Computed values

| Formula | Symmetry | Case | Theory | Remark | Result |
|---|---|---|---|---|---|
| Ag | Fm$\bar{3}$m | V substituting for Ag at an intrinsic stacking fault (ISF) on (111) | PBEsol on r2SCAN geometries | not checked against measurements | segregation energy (on the site nearest the fault plane, negative if bound) 0.032 eV; segregation energy (on the lowest site near the fault, negative if bound) 0.002 eV |
| AlN | P6$_3$mc | Mn_Al at the (11$\bar{2}$0) prismatic stacking fault, shift vector 1/2[1$\bar{1}$01], supercell charge -1 | DFT (r2SCAN) | not checked against measurements | segregation energy (on the site nearest the fault plane, negative if bound) -0.341 eV |
| B-substituted θ-CuAl$_2$(001) (Al-terminated, one Al → B, site depth 2.3 Å) | - | boron relaxes away from the ideal site | BEEF-vdW on rescaled rev-vdW-DF2 geometries | the same calculation in rev-vdW-DF2 missed its lab check on pure metals; metastable, as a structure with a displaced host atom lies lower; reference state: run without spin, though it may be magnetic | segregation energy (from the like site 4.7 Å deep, negative if this site is favored) 0.08 eV |
| SiC | P63mc | Sn on Si's site at the single Shockley stacking fault (3,1) on (0001), 4H polytype, Zhdanov numbers counted towards the Si face, charge 0 | r2SCAN (VASP) | not checked against measurements | segregation energy (on the site nearest the fault plane, negative if bound, from the bulk's hexagonal site) 0.045 eV; segregation energy (on the lowest site near the fault, negative if bound, from the bulk's hexagonal site) -0.007 eV |
| Ir | Fm$\bar{3}$m | Co substituting for Ir at an intrinsic stacking fault (ISF) on (111) | RPBE on r2SCAN geometries | not checked against measurements | segregation energy (on the site nearest the fault plane, negative if bound) -0.178 eV |
| GaN | P6$_3$mc | calcium on the gallium site at the (10$\bar{1}$0) inversion domain boundary (IDB*), charge state -1 | PBEsol on r2SCAN geometries | not checked against measurements | segregation energy (on the site nearest the fault plane, negative if bound) -0.198 eV |
| Ru | P63/mmc | Cd on Ru's site at the coherent twin boundary on (10-12) | PBEsol on r2SCAN geometries | not checked against measurements; the reference site may not be converged | segregation energy (on the tighter site in the fault plane, negative if bound) 0.118 eV; segregation energy (on the lowest site near the fault, negative if bound) -0.635 eV |
| Si | Fd$\bar{3}$m | Sb_Si at the (111) extrinsic stacking fault, q = 0, including its carrier, as in heavily doped material | HSE06 on r2SCAN geometries (VASP) | not checked against measurements; the cell has little or no gap | segregation energy (on the site nearest the fault plane, negative if bound) 0.002 eV; segregation energy (on the lowest site near the fault, negative if bound) -0.032 eV |
| Al | Fm$\bar{3}$m | substitutional Pd solute on the Al site at a coherent (111) twin boundary | r2SCAN (VASP) | not checked against measurements | segregation energy (on the site nearest the fault plane, negative if bound) 0.008 eV; segregation energy (on the lowest site near the fault, negative if bound) -0.019 eV |
| W | Im$\bar{3}$m | Y replacing W at the peak of the γ-surface path for a 1/2[11$\bar{1}$] displacement on (112) | RPBE on r2SCAN geometries | not checked against measurements | segregation energy (on the site nearest the fault plane, negative if bound) -0.893 eV |
| Rh | Fm$\bar{3}$m | Mo replacing Rh at the peak of the γ-surface path for a 1/6[11$\bar{2}$] displacement on (111) | RPBE on r2SCAN geometries | not checked against measurements | segregation energy (on the site nearest the fault plane, negative if bound) 0.066 eV; segregation energy (on the lowest site near the fault, negative if bound) -0.117 eV |
| substitutional Br on one Si site 2.7 Å below the Si-terminated IrSi(011) surface | - | unit cell with b < a < c | RPBE on rescaled rev-vdW-DF2 geometries | the same calculation in rev-vdW-DF2 missed its lab check on pure metals; a whole plane shifted sideways, so it may depend on the slab's size; reference state: a whole plane shifted sideways, so it may depend on the slab's size | segregation energy (from the like site 4.5 Å deep, negative if this site is favored) 0.62 eV |
| S in place of one Co atom 0.9 Å below the Co/Si-terminated CoSi(100) surface | - | S relaxes off the site | rev-vdW-DF2 | this method missed its lab check on pure metals; metastable, as the impurity lies lower away from the site | segregation energy (from the like site 4.3 Å deep, negative if this site is favored) -4.01 eV |
| AlNi | Pm$\bar{3}$m | Ru_Ni at the (112) APB, rigid-body shift (1/2)[11$\bar{1}$] | DFT (r2SCAN) | not checked against measurements | segregation energy (on the site nearest the fault plane, negative if bound) 0.133 eV; segregation energy (on the lowest site near the fault, negative if bound) -0.071 eV |
| In in place of one Si atom 0.6 Å below the Ni-terminated δ-Ni2Si(100) surface | - | axes b < a < c, In relaxes off the site | RPBE on rescaled rev-vdW-DF2 geometries | the same calculation in rev-vdW-DF2 missed its lab check on pure metals; run without spin, though it may be magnetic | segregation energy (from the like site 3.5 Å deep, negative if this site is favored) -1.02 eV |
| Sc in place of one Co atom 0.7 Å below the Si-terminated CoSi2(111) surface | - | Sc relaxes off the site | r2SCAN+rVV10 on rescaled rev-vdW-DF2 geometries | the same calculation in rev-vdW-DF2 missed its lab check on pure metals; the thin clean slab is slightly more stable with its upper planes slid; metastable, as a structure with a displaced host atom lies lower; reference state: a host atom moved far off its site | segregation energy (from the like site 3.8 Å deep, negative if this site is favored) -1.23 eV |
| Cu | Fm$\bar{3}$m | interstitial C atom at a coherent twin interface on the (111) plane | RPBE on r2SCAN geometries | not checked against measurements | segregation energy (on the lowest site in the fault, negative if bound) -0.086 eV |
| IrAl | Pm-3m | Pd on Ir's site at the antiphase boundary on (110), with a shift of 1/2[1-11], after sliding sideways from the ideal structure | DFT (r2SCAN) | not checked against measurements | segregation energy (on the site nearest the fault plane, negative if bound) -0.775 eV |
| AlRh | Pm$\bar{3}$m | Cr_Al at the (110) APB, fault vector 1/2[1$\bar{1}$1], slid laterally off the ideal configuration | RPBE on r2SCAN geometries | not checked against measurements | segregation energy (on the site nearest the fault plane, negative if bound) 0.102 eV |
| TaSi2 | P6222 | Nb on Ta's site at the stacking fault on (0001), with a shift of 1/6[2-1-10] | RPBE on r2SCAN geometries | not checked against measurements | segregation energy (on the site nearest the fault plane, negative if bound) 0.000 eV |
| Mo | Im$\bar{3}$m | Re replacing Mo at the peak of the γ-surface path for a 1/2[11$\bar{1}$] displacement on (112) | RPBE on r2SCAN geometries | not checked against measurements | segregation energy (on the site nearest the fault plane, negative if bound) -0.182 eV |
| GaSb | F-43m | N on Sb's site at the antiphase boundary on (110), charge 0 | HSE06 on r2SCAN geometries (VASP) | not checked against measurements | segregation energy (on the site nearest the fault plane, negative if bound) 0.323 eV; segregation energy (on the lowest site near the fault, negative if bound) -0.074 eV |
| AlRu | Pm$\bar{3}$m | Cr_Al at the (112) APB, fault vector 1/2[11$\bar{1}$], slid laterally off the ideal configuration | DFT (r2SCAN) | not checked against measurements; this method probably overstates the magnetism | segregation energy (on the site nearest the fault plane, negative if bound) -0.449 eV |
| GaAs | F$\bar{4}$3m | Sn_As at the (110) APB, after in-plane rigid-body translation from the ideal configuration, in the -1 charge state | r2SCAN (VASP) | not checked against measurements; the reference site may not be converged | segregation energy (on the site nearest the fault plane, negative if bound) -0.543 eV |